Calculated properties

We ran B3LYP-D4/C-PCM with no outer waters on [GaCl3(OH)]⁻(aq) (singlet tetrahedral complex) and found that its distance from the most positive H to its bonded O atom is 0.970 Å, its ZPE is 42.4 kJ mol⁻¹ and its CN of Ga is 4.
We ran B3LYP-D4/C-PCM with no outer waters on [Ti(NH3)(OH)4] in aqueous solution (trigonal bipyramidal, spin multiplicity 1) and found that its distance from the most positive H to its bonded O atom is 0.969 Å, its ZPE is 230.5 kJ mol⁻¹ and its CN of Ti is 5.
When the [Al(H2P2O7)(H2O)5]⁺ cation in water (octahedral, singlet, ligand bound by 1 phosphoryl O, protonated at phosphoryl O ×2; ligand, in any protonation state: pyrophosphate) is calculated with B3LYP-D4/C-PCM with no outer waters, the distance from the most positive H to its bonded O atom is 0.973 Å, the ZPE is 478.6 kJ mol⁻¹ and the CN of Al is 6.
When the [Ba(C2H4NO2)(H2O)8]⁺ cation in water (distorted tricapped trigonal prismatic, singlet, ligand bound by 1 carboxyl O; ligand, in any protonation state: glycinate) is calculated with B3LYP-D4/C-PCM with no outer waters, the distance from the most positive H to its bonded O atom is 0.970 Å, the ZPE is 674.4 kJ mol⁻¹ and the CN of Ba is 9.
We ran B3LYP-D4/C-PCM with no outer waters on aqueous [Ru(C2H3O2)(H2O)5]²⁺ (octahedral, doublet, ligand bound by 1 carboxyl O; ligand, in any protonation state: acetate) and found that its distance from the most positive H to its bonded O atom is 0.974 Å, its ZPE is 471.2 kJ mol⁻¹ and its CN of Ru is 6.
When the [Co(C3H6NO3)(H2O)4]⁺ cation in water (octahedral, quartet, ligand bound by 1 amine N and 1 carboxyl O, protonated at alcohol O; ligand, in any protonation state: L-serinate) is calculated with B3LYP-D4/C-PCM with no outer waters, the distance from the most positive H to its bonded O atom is 0.971 Å, the ZPE is 529.2 kJ mol⁻¹ and the CN of Co is 6.
When aqueous [Au(NH3)(H2O)3]³⁺ (square planar, singlet) is calculated with B3LYP-D4/C-PCM with no outer waters, the distance from the most positive H to its bonded O atom is 0.982 Å, the ZPE is 310.0 kJ mol⁻¹ and the CN of Au is 4.
We ran B3LYP-D4/C-PCM with no outer waters on [NbO(C2H3O2)(OH)3(H2O)]⁻(aq) (distorted octahedral, singlet, ligand bound by 1 carboxyl O; ligand, in any protonation state: acetate) and found that its distance from the most positive H to its bonded O atom is 0.969 Å, its ZPE is 305.2 kJ mol⁻¹ and its CN of Nb is 6.
When aqueous [RuF2(OH)4]²⁻ (octahedral, triplet) is calculated with B3LYP-D4/C-PCM with no outer waters, the distance from the most positive H to its bonded O atom is 0.970 Å, the ZPE is 147.3 kJ mol⁻¹ and the CN of Ru is 6.
We ran B3LYP-D4/C-PCM with no outer waters on [Ti(C2O4)(OH)3(H2O)]⁻(aq) (distorted octahedral, singlet, ligand bound by 2 carboxyl O; ligand, in any protonation state: oxalate) and found that its distance from the most positive H to its bonded O atom is 0.971 Å, its ZPE is 232.3 kJ mol⁻¹ and its CN of Ti is 6.
We ran B3LYP-D4/C-PCM with no outer waters on aqueous [In(N2H5)(OH)(H2O)4]³⁺ (octahedral, singlet, ligand bound by 1 amine N, protonated at amine N; ligand, in any protonation state: hydrazine) and found that its distance from the most positive H to its bonded O atom is 0.974 Å, its ZPE is 475.5 kJ mol⁻¹ and its CN of In is 6.
When Ir(OH)2(H2O)4²⁺ (aq) (doublet state, octahedral geometry) is calculated with B3LYP-D4/C-PCM with no outer waters, the distance from the most positive H to its bonded O atom is 0.977 Å, the ZPE is 348.1 kJ mol⁻¹ and the CN of Ir is 6.
We ran B3LYP-D4/C-PCM with no outer waters on [Hf(CHO2)(OH)3(H2O)2] in aqueous solution (distorted octahedral, singlet, ligand bound by 1 carboxyl O; ligand, in any protonation state: formate) and found that its distance from the most positive H to its bonded O atom is 0.971 Å, its ZPE is 282.4 kJ mol⁻¹ and its CN of Hf is 6.
When aqueous [CdF(OH)(H2O)3] (distorted trigonal bipyramidal, singlet) is calculated with B3LYP-D4/C-PCM with no outer waters (remark: a structure keeps a stray imaginary mode), the distance from the most positive H to its bonded O atom is 0.971 Å, the ZPE is 219.6 kJ mol⁻¹ and the CN of Cd is 5.
We ran B3LYP-D4/C-PCM with no outer waters on aqueous [Hg(C3H4N2)(OH)(H2O)]⁺ (T-shaped, singlet, ligand bound by 1 ring N, protonated at ring N; ligand, in any protonation state: imidazole) and found that its distance from the most positive H to its bonded O atom is 0.970 Å, its ZPE is 286.2 kJ mol⁻¹ and its CN of Hg is 3.
We ran B3LYP-D4/C-PCM with no outer waters on the [Cu(NH2OH)2(H2O)]⁺ cation in water (T-shaped, singlet, ligand bound by 2 amine N, protonated at O on N ×2; ligand, in any protonation state: hydroxylamine) and found that its distance from the most positive H to its bonded O atom is 0.971 Å, its ZPE is 287.6 kJ mol⁻¹ and its CN of Cu is 3.